A silicon atom occupying a boron lattice site (site 1 of 3) in Al₂B₃N₄P in Imm2, no. 44 (16.7% Si) was studied in DFT (PBEsol), where its calculated widest gap in the density of states around E_F equals 0.371 eV and its calculated energy separation between the highest filled and lowest empty states equals 0.000 eV.
red copper oxide in Cmme, no. 67 (under +2.4% of biaxial strain in the (110) plane) was studied in PBE+D3(BJ), where its calculated widest gap in the density of states around E_F equals 0.388 eV and its calculated energy separation between the highest filled and lowest empty states equals 0.388 eV. Experiment gives unstrained Cu2O (cuprite, Pn-3m) a band gap of 2.0 eV.
A neutral S-on-Se antisite (site 7 of 7) in W3MoSSe7 in P3m1 (36-atom cell) was studied in HSE06@PBE, where its calculated widest gap in the density of states around E_F equals 1.201 eV and its calculated energy separation between the highest filled and lowest empty states equals 1.201 eV.
Within PBE0, Ge5Si7 in P3m1 is found to have a calculated widest gap in the density of states around E_F of 1.500 eV and a calculated energy separation between the highest filled and lowest empty states of 1.500 eV.